Simulation summary

formula  symmetry  system  theory  remark  result
rutile GeO2  P42/mnm  Os on Ge's site, net spin 0 μB at charge +2 and 1 μB at charge +1  hybrid DFT (HSE06)  such values missed their lab check  ΔE_rel at q = +2, initial geometry q = +1 0.74 eV; S (q = +2, from the q = +1 geometry) 9.7; ħω_eff, charge state q = +2, along the +2/+1 configuration coordinate 67 meV; ΔE_rel at q = +1, initial geometry q = +2 0.76 eV; S (q = +1, from the q = +2 geometry) 9.9; ħω_eff, charge state q = +1, along the +2/+1 configuration coordinate 69 meV
gallium arsenide  -  Ga-site Rh, total magnetization (μB): 0 for q = +2, 1 for q = +1  HISS  one charge would lose its carrier to a band; such values missed their lab check  ΔE_rel at q = +2, initial geometry q = +1 0.16 eV; S (q = +2, from the q = +1 geometry) 12; ħω_eff, charge state q = +2, along the +2/+1 configuration coordinate 13 meV; ΔE_rel at q = +1, initial geometry q = +2 0.18 eV; S (q = +1, from the q = +2 geometry) 12; ħω_eff, charge state q = +1, along the +2/+1 configuration coordinate 14 meV
rhombohedral LAO  R3̄c, #167  Al-site Fe, total magnetization (μB): 4 for q = +1, 5 for q = 0  hybrid DFT (HSE06)  such values missed their lab check  ΔE_rel at q = +1, initial geometry q = 0 1.03 eV; S (q = +1, from the q = 0 geometry) 23; ħω_eff, charge state q = +1, along the +1/0 configuration coordinate 37 meV; ΔE_rel at q = 0, initial geometry q = +1 1.32 eV; S (q = 0, from the q = +1 geometry) 29; ħω_eff, charge state q = 0, along the +1/0 configuration coordinate 40 meV
hexagonal lanthana  -  La-site vanadium, μ_tot(q = -1) = 3 μB, μ_tot(q = -2) = 4 μB, q = -1 in a metastable atomic configuration  DFT (r2SCAN)  it has rearranged away from the named sites; from an extrapolated curve; such values missed their lab check  ΔE_rel at q = -2, initial geometry q = -1 0.91 eV; S (q = -2, from the q = -1 geometry) 27
HfZrO4  Pc  S on O's site, on the O site with 2 Hf + 2 Zr neighbours at a mean 2.19 Å, net spin 1 μB at charge +5 and 0 μB at charge +4, in a metastable form at charge +4  HISS  it has rearranged away from the named sites; one charge is never the lowest (negative U); an unsure charge correction; a lower structure may be missing; such values missed their lab check  ΔE_rel at q = +5, initial geometry q = +4 1.73 eV; ΔE_rel at q = +4, initial geometry q = +5 2.47 eV
gallium nitride  -  defect pair of Ga-site Cd and Ga-site Cd, total magnetization (μB): 2 for q = 0, 1 for q = -1  DD-r2SCAN  from an extrapolated curve; such values missed their lab check  ΔE_rel at q = 0, initial geometry q = -1 0.27 eV; S (q = 0, from the q = -1 geometry) 5.9
β-Si3N4  P63/m  C on Si's site next to a vacancy of N, on the N site with 3 Si neighbours at a mean 1.74 Å, net spin 1 μB at charge 0 and 0 μB at charge -1, in a metastable form at charge 0  DD-r2SCAN  such values missed their lab check  ΔE_rel at q = 0, initial geometry q = -1 1.23 eV; S (q = 0, from the q = -1 geometry) 16; ħω_eff, charge state q = 0, along the 0/-1 configuration coordinate 69 meV; ΔE_rel at q = -1, initial geometry q = 0 1.08 eV; S (q = -1, from the q = 0 geometry) 13; ħω_eff, charge state q = -1, along the 0/-1 configuration coordinate 76 meV
tetragonal SrTiO3  I4/mcm  Ag on Ti's site, net spin 1 μB at charge 0 and 2 μB at charge -1  hybrid DFT (HSE06)  one charge is never the lowest (negative U); depends on the cell's size; may include a distortion of the host itself; such values missed their lab check  ΔE_rel at q = 0, initial geometry q = -1 0.99 eV; S (q = 0, from the q = -1 geometry) 21; ħω_eff, charge state q = 0, along the 0/-1 configuration coordinate 39 meV; ΔE_rel at q = -1, initial geometry q = 0 1.15 eV; S (q = -1, from the q = 0 geometry) 23; ħω_eff, charge state q = -1, along the 0/-1 configuration coordinate 43 meV